Computed values

We ran HSE06 hybrid DFT on gallium-site germanium neighboring gallium-site cadmium in wurtzite gallium nitride (space group #186) (charge +1, spin 1/2, about C1 symmetry, nucleus: Ga with 4 N at 1.93 to 1.97 Å, 5.16 Å from the atom with the most spin) (remark: the isotropic part lacks core polarization) and found that its A_iso(⁶⁹Ga) is -18.6 MHz and its b(⁶⁹Ga) (axial hf term, A∥ = a + 2b) is 2.52 MHz.
When the oxygen self-interstitial neighboring gallium-site titanium in β-gallium oxide (space group #12) (charge 0, spin 1/2, on the Ga site with 6 O at a mean 2.00 Å, about C1 symmetry, nucleus: Ga with 5 O at 1.85 to 2.01 Å, 2.01 Å from the atom with the most spin) is calculated with HSE06 hybrid DFT (remark: this charge is never the stable one; the isotropic part lacks core polarization), the A_iso(⁶⁹Ga) is -99.1 MHz and the b(⁶⁹Ga) (axial hf term, A∥ = a + 2b) is -2.81 MHz.